Relaxed structures from a DFT study of these cases:
- N on C's site with added H near the interface of nitrided SiO2 on the polar faces of 4H-SiC
- N on C's site near the interface of nitrided SiO2 on the polar faces of 4H-SiC

They can include metastable forms and reference structures, such as a clean host or a free molecule. Learned potentials proposed many of the starting structures, and made any amorphous part.

A periodic cell (C82H4N14O62Si122), relaxed in r2SCAN:
284
Lattice="11.0972 0 0 -0.4268 11.089 0 -0.4669 -0.38 26.8402" pbc="T T T"
C 7.988 0.709 0.545
C 2.028 2.066 0.715
C 3.288 7.295 0.696
C 0.21 7.955 0.688
C 10.131 2.947 0.797
C 6.343 6.522 0.756
N 5.006 1.385 0.925
C 1.217 5.065 0.866
N 8.377 8.793 0.888
N 5.407 9.573 0.867
N 2.452 10.257 0.943
N 10.546 10.978 0.898
N 7.096 3.615 0.972
N 4.195 4.292 0.975
N 9.253 5.832 1.008
Si 9.731 1.142 1.308
Si 5.029 7.86 1.281
Si 1.996 8.558 1.333
Si 10.048 9.295 1.296
Si 7.105 10.014 1.254
Si 1.579 0.331 1.361
Si 6.682 1.91 1.351
Si 3.759 2.596 1.363
Si 0.766 3.338 1.427
Si 8.779 4.143 1.431
Si 5.844 4.784 1.437
Si 2.946 5.522 1.429
Si 8.051 7.083 1.404
Si 4.141 10.765 1.361
Si -0.156 6.256 1.468
C 9.686 1.141 3.214
C 6.711 1.864 3.242
C 4.995 7.78 3.199
C 1.995 8.504 3.231
C 10.128 9.245 3.21
C 7.131 10.035 3.184
C 1.58 0.384 3.251
C 3.714 2.599 3.26
C 0.748 3.34 3.294
C 8.833 4.095 3.298
C 5.857 4.835 3.303
C 2.884 5.571 3.297
C -0.116 6.293 3.319
C 7.982 7.064 3.279
C 4.144 10.74 3.25
Si 8.839 10.493 3.844
Si 6.28 0.147 3.876
Si 3.289 0.877 3.891
Si 0.303 1.61 3.886
Si 8.409 2.361 3.887
Si 5.428 3.096 3.9
Si 2.455 3.836 3.916
Si 10.55 4.566 3.923
Si 7.559 5.335 3.922
Si 4.585 6.07 3.906
Si 1.594 6.794 3.91
Si 9.692 7.544 3.905
Si 6.701 8.304 3.86
Si 3.713 9.013 3.863
Si 0.724 9.745 3.873
C 6.28 0.146 5.779
C 3.293 0.881 5.788
C 0.305 1.611 5.781
C 8.413 2.359 5.779
C 5.433 3.1 5.79
C 2.45 3.843 5.8
C 10.552 4.572 5.802
C 7.559 5.331 5.803
C 4.582 6.071 5.795
C 1.591 6.8 5.803
C 9.69 7.542 5.791
C 6.697 8.289 5.77
C 3.714 9.011 5.773
C 0.729 9.742 5.773
C 8.838 10.487 5.75
Si 1.586 0.374 6.399
Si 9.689 1.119 6.388
Si 6.71 1.869 6.412
Si 3.728 2.609 6.414
Si 0.74 3.339 6.413
Si 8.835 4.091 6.406
Si 5.853 4.831 6.422
Si 2.879 5.572 6.42
Si -0.126 6.308 6.409
Si 7.98 7.056 6.418
Si 4.997 7.79 6.418
Si 2.011 8.523 6.421
Si 10.117 9.263 6.407
Si 7.132 10.005 6.402
Si 4.147 10.738 6.402
C 1.593 0.363 8.291
C 9.689 1.116 8.261
C 6.709 1.872 8.303
C 3.731 2.612 8.295
C 0.742 3.337 8.295
C 8.83 4.097 8.279
C 5.848 4.83 8.312
C 2.879 5.575 8.301
C -0.129 6.312 8.283
C 7.982 7.052 8.311
C 4.993 7.786 8.311
C 2.01 8.528 8.332
C 10.119 9.266 8.298
C 7.131 10.003 8.298
C 4.15 10.738 8.306
Si -0.127 -0.096 8.924
Si 7.989 0.638 8.931
Si 5.002 1.383 8.934
Si 2.038 2.077 8.911
Si 10.096 2.846 8.869
Si 7.133 3.603 8.936
Si 1.166 5.098 8.896
Si 9.269 5.813 8.934
Si 6.273 6.555 8.948
Si 0.288 8.025 8.945
Si 8.414 8.779 8.944
Si 5.43 9.5 8.94
Si 2.455 10.247 8.919
Si 4.143 4.338 8.954
Si 3.288 7.292 8.973
C 10.086 2.847 10.718
C -0.142 -0.076 10.801
C 7.983 0.644 10.83
C 4.986 1.375 10.831
C 2.045 2.011 10.771
C 7.136 3.607 10.831
C 1.168 5.097 10.757
C 9.27 5.811 10.836
C 6.268 6.556 10.845
C 0.271 8.009 10.834
C 8.415 8.787 10.836
C 5.411 9.494 10.842
N 2.523 10.254 10.783
C 4.139 4.34 10.863
C 3.255 7.323 10.879
Si 0.743 3.312 11.163
Si 9.706 1.158 11.434
Si 6.701 1.884 11.444
Si 8.867 4.074 11.443
Si 7.99 7.06 11.443
Si 4.172 10.745 11.449
Si 3.688 2.602 11.473
Si 5.861 4.831 11.485
Si 2.838 5.567 11.499
Si -0.116 6.276 11.489
Si 4.975 7.762 11.503
Si 1.917 8.567 11.538
Si 10.139 9.299 11.485
Si 7.127 10.007 11.457
Si 1.549 0.28 11.567
H 0.871 9.838 12.085
C 0.738 3.336 12.887
C 9.728 1.18 13.337
C 6.683 1.893 13.311
C 8.002 7.065 13.309
C 7.107 10.019 13.343
C 4.116 10.717 13.333
C 3.694 2.623 13.382
C 8.903 4.06 13.362
C 5.908 4.841 13.399
C 2.831 5.508 13.437
C -0.121 6.266 13.448
C 4.977 7.731 13.426
C 1.996 8.468 13.416
C 10.102 9.319 13.401
C 1.597 0.455 13.553
Si 6.252 0.169 13.941
Si 0.36 1.858 13.923
Si 8.409 2.366 13.93
Si 2.216 3.746 13.901
Si -0.371 4.399 13.907
Si 7.666 5.34 13.933
Si 3.331 0.909 14.026
Si 5.426 3.139 13.997
Si 9.679 7.593 13.968
Si 6.706 8.272 13.979
Si 3.693 8.981 13.954
Si 8.805 10.561 13.951
Si 4.557 5.97 14.064
Si 1.579 6.731 14.104
Si 0.725 9.751 14.067
C 0.73 3.329 15.209
O 7.956 5.46 15.55
H 6.72 8.272 15.46
O 3.652 0.975 15.646
O 8.386 2.197 15.57
O 3.501 8.97 15.579
O 8.554 10.744 15.588
N 6.299 0.413 15.687
O 4.559 5.69 15.706
N 9.51 7.78 15.682
N 5.386 3.113 15.76
N 0.739 9.433 15.832
N 1.643 6.801 15.881
Si 7.922 0.758 16.196
Si 5.068 1.475 16.304
H 0.712 3.312 16.299
Si 2.139 8.453 16.306
Si 8.992 6.327 16.444
Si 5.018 4.504 16.741
O 10.363 5.452 16.718
Si -0.615 8.783 16.71
Si 0.617 6.265 17.194
O 6.129 5.177 17.725
O 0.031 7.691 17.742
O 7.907 0.873 17.776
O 3.919 3.938 17.836
O 8.228 6.778 17.767
O 2.596 8.427 17.836
O 9.756 9.696 17.837
O 4.92 1.528 17.922
Si 6.878 6.356 18.534
O 1.166 5.662 18.62
O 5.958 7.682 18.698
O 0.287 0.656 18.828
Si 4.002 2.598 18.759
O 2.521 1.994 18.969
Si 10.011 10.48 19.222
Si 7.62 0.394 19.283
O 6.029 10.346 19.336
Si 2.471 8.86 19.371
O 2.08 10.428 19.386
Si 1.726 0.747 19.573
O 9.006 -0.225 19.796
Si 5.538 8.841 19.751
O 7.435 5.819 19.947
Si 0.685 6.383 20.034
O 3.949 8.78 20.01
O 7.407 1.744 20.142
O 10.143 6.224 20.125
O 1.434 7.844 20.108
O 4.627 2.819 20.225
O -0.379 9.816 20.563
Si 8.807 5.528 20.758
O 8.928 3.899 20.869
O 1.415 0.874 21.174
O 6.232 8.448 21.15
Si 7.918 2.716 21.345
O 1.194 5.654 21.396
Si 5.128 2.624 21.745
Si 0.209 10.68 21.83
O 6.548 3.392 21.912
O 5.437 1.08 22.154
O 8.576 6.143 22.226
O 7.596 10.429 22.161
O 8.651 1.841 22.5
Si 6.607 9.21 22.508
O 10.526 0.049 22.778
O 3.985 3.126 22.756
O 1.263 9.911 22.795
Si 8.97 0.333 23.002
Si 1.294 5.786 22.998
O 5.31 9.815 23.253
O 2.35 6.926 23.444
Si 5.279 0.244 23.532
Si 7.73 6.616 23.496
O 7.338 8.17 23.461
O 1.83 4.378 23.555
O 6.396 5.712 23.666
O -0.097 6.135 23.733
O 3.718 0.232 23.868
Si 3.185 3.668 24.041
Si 2.035 10.363 24.154
O 8.621 0.016 24.57
O 4.59 7.325 24.699
O 6.138 0.876 24.776
O 4.199 4.687 24.784
Si 5.297 5.868 24.83
O 8.635 6.537 24.814
Si 2.992 7.53 24.79
O 2.572 9.064 24.93
O 1.505 0.136 25.124
O 2.651 2.538 25.07
Si 10.127 6.057 25.094
O -0.053 2.163 25.207
O 8.27 2.374 25.347
Si 7.6 0.872 25.51
O 9.985 4.474 25.46
Si 1.425 1.657 25.679
Si 9.736 2.916 25.819
O 2.526 6.708 26.12
O -0.286 7.151 26.119
O 6.133 5.868 26.207
H 0.795 4.691 26.616

A periodic cell (C82H4N14O62Si122, charge +2), relaxed in HSE06:
284
Lattice="11.0972 0 0 -0.4268 11.089 0 -0.4669 -0.38 26.8402" pbc="T T T"
C 7.992 0.715 0.557
C 2.032 2.076 0.73
C 3.289 7.307 0.708
C 0.205 7.963 0.7
C 10.132 2.954 0.817
C 6.341 6.532 0.765
N 5.01 1.393 0.949
C 1.217 5.075 0.885
N 8.377 8.803 0.912
N 5.408 9.583 0.891
N 10.547 10.986 0.921
N 7.099 3.624 0.995
N 4.197 4.301 0.999
N 9.252 5.841 1.034
N 2.453 10.265 0.966
Si 9.732 1.15 1.317
Si 5.03 7.87 1.294
Si 1.993 8.567 1.343
Si 10.048 9.305 1.308
Si 7.107 10.025 1.264
Si 1.58 0.34 1.368
Si 6.686 1.917 1.359
Si 3.762 2.605 1.373
Si 0.768 3.347 1.435
Si 8.779 4.151 1.444
Si 5.846 4.794 1.448
Si 2.948 5.533 1.438
Si 8.05 7.093 1.414
Si 4.143 10.774 1.375
Si -0.157 6.265 1.481
C 9.687 1.149 3.227
C 4.996 7.79 3.213
C 1.995 8.514 3.244
C 10.129 9.255 3.225
C 7.132 10.046 3.198
C 1.581 0.395 3.264
C 6.715 1.872 3.256
C 3.717 2.608 3.274
C 0.75 3.349 3.307
C 8.835 4.104 3.315
C 5.86 4.845 3.317
C 2.885 5.581 3.31
C -0.116 6.304 3.336
C 7.981 7.073 3.292
C 4.145 10.75 3.266
Si 8.841 10.503 3.845
Si 6.281 0.157 3.878
Si 3.29 0.887 3.89
Si 0.303 1.621 3.885
Si 8.411 2.369 3.89
Si 5.431 3.105 3.898
Si 2.457 3.846 3.913
Si 10.551 4.576 3.924
Si 7.561 5.345 3.923
Si 4.587 6.08 3.905
Si 1.595 6.805 3.91
Si 9.692 7.554 3.906
Si 6.702 8.315 3.86
Si 3.713 9.022 3.862
Si 0.725 9.755 3.872
C 6.281 0.154 5.787
C 3.294 0.891 5.793
C 0.304 1.624 5.786
C 8.417 2.367 5.79
C 5.438 3.11 5.793
C 2.451 3.852 5.803
C 10.554 4.585 5.809
C 7.562 5.341 5.809
C 4.585 6.08 5.798
C 1.592 6.811 5.81
C 9.692 7.553 5.798
C 6.7 8.299 5.774
C 3.715 9.021 5.78
C 0.73 9.754 5.78
C 8.839 10.496 5.758
Si 1.585 0.388 6.378
Si 9.693 1.125 6.382
Si 6.713 1.877 6.403
Si 3.734 2.62 6.397
Si 0.74 3.352 6.397
Si 8.837 4.101 6.396
Si 5.857 4.84 6.409
Si 2.882 5.58 6.402
Si -0.125 6.32 6.397
Si 7.983 7.065 6.407
Si 5.002 7.799 6.402
Si 2.013 8.534 6.406
Si 10.118 9.274 6.396
Si 7.133 10.013 6.393
Si 4.147 10.747 6.39
C 1.589 0.385 8.282
C 9.696 1.117 8.271
C 6.713 1.879 8.303
C 3.74 2.625 8.287
C 0.741 3.354 8.293
C 8.833 4.106 8.279
C 5.852 4.838 8.307
C 2.882 5.581 8.291
C -0.127 6.325 8.284
C 7.988 7.06 8.31
C 5 7.793 8.304
C 2.012 8.54 8.339
C 10.12 9.277 8.3
C 7.131 10.01 8.297
C 4.146 10.748 8.312
Si 10.094 2.852 8.849
Si -0.117 -0.093 8.913
Si 7.992 0.643 8.917
Si 5.007 1.393 8.914
Si 2.044 2.103 8.864
Si 7.135 3.611 8.919
Si 4.151 4.35 8.934
Si 1.169 5.114 8.872
Si 9.274 5.821 8.92
Si 6.282 6.56 8.928
Si 3.302 7.292 8.928
Si 0.284 8.036 8.925
Si 8.413 8.786 8.924
Si 5.429 9.507 8.921
Si 2.442 10.272 8.879
C 2.063 2.071 10.734
C 10.087 2.844 10.704
C 1.173 5.117 10.745
C -0.084 -0.095 10.83
C 7.996 0.643 10.82
C 4.988 1.379 10.816
C 7.137 3.612 10.819
C 9.288 5.819 10.836
C 6.283 6.559 10.829
C 3.28 7.313 10.847
C 0.294 8.05 10.845
C 8.414 8.793 10.825
C 5.397 9.499 10.829
N 2.442 10.289 10.8
C 4.145 4.359 10.857
Si 0.731 3.34 11.117
Si 9.714 1.154 11.421
Si 6.711 1.887 11.426
Si 3.715 2.624 11.444
Si 8.865 4.074 11.418
Si 7.997 7.06 11.427
Si 2.001 8.57 11.361
Si 7.12 10.014 11.44
Si 4.173 10.757 11.44
Si 1.58 0.435 11.484
Si 5.87 4.839 11.47
Si 2.835 5.566 11.476
Si -0.099 6.285 11.475
Si 5 7.759 11.474
Si 10.111 9.291 11.47
C 0.731 3.32 12.845
C 2.017 8.753 13.193
C 9.726 1.167 13.323
C 6.682 1.893 13.292
C 8.883 4.041 13.34
C 8.007 7.062 13.293
H 1.69 7.717 13.344
C 7.103 10.014 13.323
C 4.138 10.725 13.321
C 3.705 2.603 13.35
C 5.906 4.838 13.385
C 2.837 5.473 13.44
C 4.971 7.716 13.387
C 10.112 9.311 13.38
C 1.598 0.44 13.467
C -0.135 6.225 13.461
Si 6.263 0.178 13.931
Si 0.344 1.835 13.864
Si 8.396 2.348 13.917
Si 2.223 3.663 13.853
Si 10.677 4.326 13.864
Si 7.659 5.338 13.92
Si 3.719 8.994 13.892
Si 8.791 10.552 13.94
Si 3.345 0.893 13.994
Si 5.433 3.136 13.992
Si 9.67 7.585 13.978
Si 6.703 8.268 13.958
Si 0.703 9.785 14.05
Si 4.573 5.964 14.071
Si 1.456 6.204 14.358
C 0.739 3.308 15.164
H 6.702 8.266 15.437
O 8.385 2.184 15.548
O 7.945 5.451 15.527
O 3.451 8.783 15.483
O 3.639 0.963 15.607
O 8.535 10.738 15.565
N 6.288 0.418 15.665
N 5.366 3.111 15.742
O 4.549 5.679 15.697
N 9.501 7.759 15.678
N 0.757 9.318 15.751
N 1.612 6.642 15.979
Si 7.91 0.753 16.19
Si 5.051 1.473 16.289
H 0.727 3.282 16.252
Si 2.124 8.343 16.293
Si 8.945 6.321 16.455
Si -0.614 8.757 16.696
Si 5.01 4.498 16.75
O 10.296 5.421 16.76
Si 0.532 6.198 17.305
O 6.117 5.183 17.715
O 8.166 6.813 17.742
O 0.02 7.674 17.732
O 7.885 0.87 17.759
O 3.91 3.926 17.826
O 2.585 8.38 17.805
O 9.845 9.739 17.788
O 4.891 1.522 17.893
Si 6.841 6.368 18.55
O 1.106 5.614 18.696
O 5.904 7.675 18.709
Si 3.977 2.581 18.755
O 0.226 0.71 18.86
O 2.495 1.976 18.918
Si 10.005 10.488 19.22
Si 7.594 0.364 19.265
Si 2.43 8.854 19.341
O 5.978 10.348 19.288
O 1.996 10.407 19.273
Si 1.696 0.744 19.551
Si 5.493 8.857 19.747
O 8.528 10.754 19.724
O 7.429 5.833 19.941
O 3.9 8.81 19.98
O 7.423 1.708 20.129
Si 0.651 6.38 20.104
O 1.402 7.836 20.08
O 4.588 2.778 20.219
O 10.116 6.232 20.152
O -0.386 9.842 20.561
O 8.904 3.885 20.83
Si 8.783 5.511 20.772
O 6.185 8.491 21.144
O 1.46 0.854 21.156
Si 7.9 2.705 21.326
O 1.175 5.673 21.449
Si 5.106 2.622 21.746
Si 0.211 10.7 21.834
O 6.526 3.392 21.856
O 7.62 10.427 22.149
O 5.428 1.092 22.179
O 8.559 6.09 22.247
O 8.619 1.851 22.497
Si 6.613 9.224 22.503
O 10.526 0.107 22.753
O 3.974 3.149 22.752
O 1.244 9.929 22.812
Si 8.966 0.348 22.997
Si 1.286 5.79 23.052
O 5.341 9.835 23.276
O 7.348 8.159 23.417
Si 7.723 6.608 23.506
O 2.343 6.928 23.478
Si 5.282 0.252 23.556
O 1.825 4.378 23.58
O 6.388 5.714 23.691
O -0.104 6.14 23.777
O 3.721 0.22 23.882
Si 3.186 3.674 24.05
Si 2.028 10.371 24.169
O 8.615 0.029 24.561
O 4.584 7.333 24.716
O 6.137 0.887 24.799
O 4.195 4.693 24.795
Si 5.287 5.876 24.846
O 8.625 6.556 24.826
Si 2.99 7.543 24.812
O 2.552 9.07 24.944
O 1.506 0.151 25.139
O 2.662 2.542 25.081
Si 10.109 6.068 25.125
O -0.043 2.191 25.231
O 8.28 2.376 25.367
Si 7.604 0.879 25.514
O 9.969 4.49 25.5
Si 1.431 1.672 25.688
Si 9.738 2.928 25.837
O 6.11 5.879 26.231
O 2.534 6.731 26.151
O -0.305 7.157 26.154
H 0.788 4.702 26.635

A periodic cell (C82H4N14O62Si122, charge +1, net moment 1 μB), relaxed in HSE06:
284
Lattice="11.0972 0 0 -0.4268 11.089 0 -0.4669 -0.38 26.8402" pbc="T T T"
C 7.994 0.7 0.556
C 2.036 2.059 0.727
C 3.293 7.29 0.698
C 0.209 7.943 0.688
C 10.135 2.938 0.815
C 6.342 6.515 0.757
N 5.013 1.375 0.946
C 1.22 5.056 0.881
N 8.379 8.786 0.907
N 5.411 9.566 0.888
N 10.55 10.968 0.917
N 7.102 3.605 0.992
N 4.2 4.282 0.994
N 9.254 5.821 1.028
N 2.456 10.248 0.962
Si 9.736 1.133 1.318
Si 5.032 7.853 1.292
Si 1.997 8.548 1.339
Si 10.052 9.286 1.305
Si 7.109 10.008 1.265
Si 1.583 0.323 1.369
Si 6.689 1.9 1.363
Si 3.765 2.587 1.375
Si 0.771 3.329 1.436
Si 8.782 4.133 1.445
Si 5.849 4.776 1.446
Si 2.952 5.515 1.434
Si 8.052 7.075 1.411
Si 4.145 10.757 1.376
Si -0.155 6.247 1.476
C 9.69 1.131 3.225
C 4.999 7.772 3.208
C 1.997 8.495 3.239
C 10.132 9.237 3.22
C 7.135 10.029 3.196
C 1.584 0.376 3.262
C 6.717 1.854 3.256
C 3.72 2.589 3.271
C 0.752 3.331 3.305
C 8.838 4.085 3.313
C 5.863 4.827 3.312
C 2.888 5.563 3.304
C -0.114 6.286 3.33
C 7.984 7.055 3.287
C 4.148 10.731 3.264
Si 8.844 10.485 3.848
Si 6.282 0.138 3.883
Si 3.293 0.868 3.895
Si 0.306 1.602 3.889
Si 8.414 2.35 3.894
Si 5.434 3.088 3.901
Si 2.46 3.827 3.913
Si 10.554 4.559 3.926
Si 7.563 5.328 3.924
Si 4.59 6.061 3.905
Si 1.597 6.786 3.91
Si 9.695 7.536 3.907
Si 6.706 8.297 3.86
Si 3.715 9.003 3.865
Si 0.728 9.736 3.875
C 6.28 0.135 5.79
C 3.296 0.871 5.794
C 0.308 1.603 5.788
C 8.419 2.348 5.789
C 5.439 3.092 5.791
C 2.454 3.831 5.797
C 10.557 4.567 5.807
C 7.565 5.324 5.806
C 4.588 6.061 5.793
C 1.595 6.791 5.805
C 9.695 7.536 5.795
C 6.704 8.281 5.769
C 3.717 9.001 5.777
C 0.733 9.734 5.779
C 8.842 10.478 5.757
Si 1.589 0.366 6.392
Si 9.695 1.106 6.389
Si 6.713 1.859 6.41
Si 3.735 2.6 6.402
Si 0.744 3.333 6.402
Si 8.84 4.083 6.4
Si 5.86 4.823 6.413
Si 2.885 5.559 6.401
Si -0.122 6.303 6.403
Si 7.986 7.049 6.412
Si 5.007 7.78 6.402
Si 2.015 8.513 6.413
Si 10.121 9.256 6.403
Si 7.136 9.995 6.399
Si 4.145 10.726 6.402
C 1.594 0.358 8.295
C 9.697 1.101 8.272
C 6.712 1.861 8.302
C 3.739 2.603 8.285
C 0.745 3.335 8.289
C 8.835 4.09 8.275
C 5.857 4.821 8.305
C 2.887 5.556 8.28
C -0.124 6.31 8.284
C 7.992 7.046 8.309
C 5.008 7.774 8.294
C 2.016 8.512 8.335
C 10.124 9.261 8.302
C 7.132 9.992 8.298
C 4.14 10.723 8.322
Si -0.117 -0.109 8.927
Si 7.99 0.628 8.922
Si 5.004 1.372 8.923
Si 2.044 2.083 8.878
Si 10.098 2.839 8.854
Si 7.139 3.594 8.925
Si 4.156 4.327 8.934
Si 1.174 5.096 8.878
Si 9.276 5.805 8.925
Si 6.287 6.544 8.934
Si 3.314 7.263 8.921
Si 0.288 8.022 8.938
Si 8.418 8.772 8.937
Si 5.43 9.486 8.929
Si 2.438 10.233 8.913
C 2.059 2.048 10.743
C 10.09 2.838 10.702
C 1.178 5.108 10.74
C -0.088 -0.099 10.837
C 7.99 0.632 10.817
C 4.981 1.355 10.817
C 7.143 3.597 10.82
C 4.158 4.327 10.844
C 9.285 5.809 10.828
C 6.292 6.546 10.833
C 3.314 7.26 10.813
C 8.421 8.789 10.836
C 5.395 9.481 10.83
N 2.431 10.217 10.846
C 0.294 8.04 10.852
Si 0.733 3.333 11.134
Si 9.705 1.155 11.426
Si 6.703 1.874 11.429
Si 8.873 4.068 11.431
Si 8.006 7.054 11.437
Si 2.018 8.433 11.414
Si 7.114 10.006 11.445
Si 4.156 10.731 11.446
Si 1.579 0.405 11.505
Si 3.712 2.606 11.456
Si 5.876 4.823 11.473
Si 2.855 5.53 11.48
Si -0.109 6.279 11.487
Si 5.006 7.741 11.486
Si 10.122 9.297 11.501
C 0.724 3.352 12.856
C 2.104 8.342 13.249
C 9.698 1.194 13.31
C 6.669 1.894 13.293
C 8.903 4.063 13.346
C 8.019 7.076 13.3
C 7.065 10.023 13.322
C 4.103 10.713 13.312
C 1.603 0.474 13.446
C 3.692 2.616 13.354
C 5.915 4.838 13.385
C 2.841 5.476 13.417
C -0.121 6.274 13.434
C 4.99 7.716 13.409
C 10.069 9.359 13.409
H 1.326 9.052 13.507
Si 6.226 0.178 13.928
Si 0.323 1.874 13.895
Si 8.388 2.375 13.914
Si 2.211 3.727 13.869
Si -0.376 4.405 13.886
Si 7.673 5.346 13.916
Si 3.714 8.975 13.905
Si 8.734 10.588 13.949
Si 3.33 0.906 13.987
Si 5.418 3.139 13.985
Si 9.692 7.614 13.975
Si 6.711 8.27 13.964
Si 4.562 5.956 14.053
Si 1.588 6.694 14.066
Si 0.214 10.329 14.472
C 0.736 3.317 15.172
H 6.719 8.276 15.443
O 8.353 2.197 15.548
O 7.964 5.45 15.526
O 3.419 9.007 15.504
O 3.598 0.982 15.607
O 8.442 10.734 15.575
N 6.241 0.431 15.663
N 5.346 3.116 15.741
O 4.546 5.685 15.69
N 9.506 7.776 15.685
N 1.614 6.84 15.836
N 0.685 9.479 15.906
Si 7.855 0.777 16.188
Si 5.01 1.484 16.282
H 0.72 3.282 16.259
Si 2.1 8.478 16.278
Si 8.996 6.305 16.429
Si 5.003 4.506 16.738
O 10.379 5.443 16.672
Si 10.431 8.758 16.765
Si 0.618 6.26 17.173
O 6.122 5.183 17.703
O 0.026 7.669 17.743
O 7.85 0.894 17.761
O 3.913 3.941 17.836
O 8.238 6.745 17.751
O 2.578 8.453 17.794
O 4.865 1.524 17.891
O 9.7 9.658 17.877
Si 6.885 6.344 18.528
O 1.169 5.654 18.592
O 5.986 7.68 18.688
O 0.287 0.622 18.793
Si 3.972 2.595 18.755
O 2.491 1.991 18.944
Si 9.991 10.483 19.237
Si 7.595 0.406 19.273
Si 2.468 8.857 19.344
O 6.029 10.338 19.316
O 2.078 10.422 19.385
Si 1.714 0.735 19.557
Si 5.542 8.836 19.736
O 8.995 -0.173 19.782
O 7.446 5.803 19.931
Si 0.689 6.37 20.019
O 3.951 8.759 19.956
O 7.368 1.748 20.132
O 10.151 6.19 20.111
O 1.43 7.834 20.064
O 4.596 2.787 20.22
O -0.402 9.831 20.576
Si 8.811 5.505 20.751
O 8.916 3.878 20.858
O 1.397 0.882 21.149
O 6.21 8.459 21.146
Si 7.892 2.711 21.336
O 1.2 5.669 21.39
Si 5.113 2.616 21.741
Si 0.198 10.703 21.834
O 6.524 3.398 21.887
O 5.438 1.083 22.171
O 8.576 6.118 22.217
O 7.627 10.402 22.151
O 8.608 1.831 22.493
Si 6.616 9.204 22.503
O 3.974 3.12 22.75
O 10.524 0.091 22.778
O 1.254 9.942 22.797
Si 8.961 0.334 22.997
Si 1.296 5.781 22.995
O 5.34 9.825 23.263
O 7.342 8.147 23.436
Si 5.289 0.244 23.546
O 1.834 4.37 23.535
Si 7.737 6.599 23.489
O 2.345 6.917 23.453
O 6.406 5.7 23.682
O -0.09 6.118 23.744
O 3.73 0.216 23.88
Si 3.184 3.666 24.034
Si 2.036 10.365 24.158
O 8.61 0.015 24.562
O 4.587 7.318 24.688
O 6.139 0.875 24.795
O 4.198 4.685 24.774
Si 5.295 5.864 24.83
O 8.646 6.533 24.804
Si 2.992 7.526 24.791
O 2.556 9.055 24.922
O 1.518 0.14 25.136
O 2.649 2.547 25.074
Si 10.131 6.049 25.101
O -0.044 2.168 25.23
O 8.281 2.364 25.366
Si 7.604 0.868 25.516
O 9.985 4.473 25.486
Si 1.433 1.66 25.687
Si 9.742 2.913 25.835
O 2.544 6.72 26.136
O -0.293 7.137 26.139
O 6.108 5.87 26.22
H 0.79 4.681 26.631
